InGa2Al3As6 (P3m1), +4.5% biaxial strain in the (0001) plane | PET-OMAD-S+D3(BJ) (machine-learned potential) | lowest zone-center optical phonon frequency (negative if imaginary) 32.69 1/cm
BaSrLa2Zn4Si4 (C2/m) | PET-OMat-S (machine-learned potential) | ΔE_f -0.5 eV per atom
ordered Cs₀.₂K₀.₈H (C2/m) | DFT-r2SCAN | relative permittivity ε_r (electronic contribution, averaged over directions) 2.669 | orientationally averaged refractive index in the long-wavelength limit 1.634
NbRhCo2 (P4/mmm) | DFT-r2SCAN | intrinsic resistivity at 300 K 10 micro-ohm cm
HfPtSi (F4̄3m) | MACE-MPA-0 (machine-learned potential) | speed of sound (longitudinal, polycrystalline) 4.791 km s⁻¹ | polycrystalline shear wave velocity 2.307 km s⁻¹ | Debye temperature (elastic) 290.3 K
AlGa₁₁ (Cm) | DFT-PBEsol | V/N 22 Å3/atom
ordered NbW₀.₅Mo₀.₅ (Fm3̄m) | rSCAN | V/N 17 Å3/atom
Ge3N2 (R-3m) | HISS | lowest zone-center optical phonon frequency (negative if imaginary) -171.3 1/cm
IrCuZnGa (I4̄m2) | r²SCAN+SOC | density of states within about 0.2 eV of the Fermi energy 0.308 states/eV per atom | ⟨v_F⟩ 7.052 10⁵ m/s
In₂ZrF₆ (P3̄m1), biaxially strained by -2.4% in the (0001) plane | r²SCAN+rVV10 | lattice parameter along the a axis 5.951 angstrom | c-axis length 5.019 angstrom | density 4.690 g/cc | mean nearest-neighbour distance 2.117 angstrom | shortest In–neighbor distance in the first coordination shell 2.473 angstrom | distance from indium to the furthest atom in its first coordination sphere 2.473 angstrom
AcRhH₆ (R3̄m) | sX-LDA | V/N 10 Å3/atom
K2Ca2BiAs (P4mm) | DSH | calculated VBM–CBM gap 2.0 eV